First-principles data

crystal & space group & system & functional & remark & result \\
\hline
ZnCd2MgO4 & No. 74 & Li_Cd defect, 4a (0, 0, 0), allowed μi giving the lowest defect ΔHf & r²SCAN with HSE06 band edges & further charges may be stable & ΔEf(q = +1) with the Fermi energy at the VBM 1.05 eV; ΔEf(q = -1) with the Fermi energy at the VBM 1.40 eV \\
CdMgTe2 & No. 8 & Li_Cd defect, 2a (0.5, 0, 0.5), allowed μi giving the lowest defect ΔHf & r²SCAN+rVV10 with HSE06 band edges & further charges may be stable & ΔEf(q = +1) with the Fermi energy at the VBM 1.31 eV; ΔEf(q = 0) with the Fermi energy at the VBM 1.15 eV; ΔEf(q = -1) with the Fermi energy at the VBM 1.40 eV \\